Task: estimate the LAK on r2SCAN geometries result for an O atom (bonded to 1 Ga and 2 Zn; 2.90 Å from the defect) at an O vacancy holding two H (charge 0; as two H on metals; the missing O was bonded to 1 Ga and 2 Zn; nearest metals Ga at 1.9 Å, Zn at 1.9 Å, Zn at 2.1 Å, Zn at 3.1 Å and Ga at 3.3 Å) in amorphous phase of In-Ga-Zn-O with 1:1:2 cation stoichiometry (remark: such values missed their lab check; a learned potential made the glass).
Answer: C_Q(¹⁷O) 3.88 MHz

Task: estimate the binary-encounter-Bethe (BEB) theory on G0W0 levels//ωB97X-D3(BJ) result for gaseous MoCl5(hmds) (name: (bis(trimethylsilyl)amido)pentachloromolybdenum) (remark: not checked against measurements).
Answer: electron-impact ionisation rate coefficient for Maxwellian electrons at kT = 2 eV 1.2e-15 m³/s, electron-impact ionisation rate coefficient for Maxwellian electrons at kT = 3 eV 1.1e-14 m³/s, electron-impact ionisation rate coefficient for Maxwellian electrons at kT = 5 eV 7.2e-14 m³/s and electron-impact ionisation rate coefficient for Maxwellian electrons at kT = 10 eV 3.7e-13 m³/s

Q: What does r²SCAN give for a Ga atom (with a share of the trapped electrons; neighbours O at 1.82, 1.92 and 1.95 Å; nearest metal Ga at 2.33 Å; 3.89 Å from the defect) at interstitial H (charge -1; as a hydroxyl; nearest metals Ga at 2.5 Å, Ga at 2.5 Å, Ga at 2.8 Å, Ga at 2.9 Å and Ga at 3.1 Å) in amorphous Ga2O3 (remark: a learned potential made the glass; metals trap two of the electrons)?
A: The change in atomic-sphere s occupancy Δns (same atom, with the defect minus without) is 0.13.

Q: What does optB88-vdW//rev-vdW-DF2 give for the reaction SiHI2* → SiI2* + H* on Ru/Si-terminated CsCl-type RuSi(110) precovered with 14.4 F per nm² (0.97 nm² cell) (remark: the same calculation in rev-vdW-DF2 missed its lab check on clean surfaces' barriers; the layer has a lower arrangement that the search missed; the surface itself rearranges; the layer rearranges into a lower form than its reference; the search may have missed a lower arrangement of the layer; may include a further rebuilding of the surface; the layer is metastable; only an estimate, as no saddle converged)?
A: The ETS(covered) − ETS(clean), both relative to the gas phase is 1.96 eV.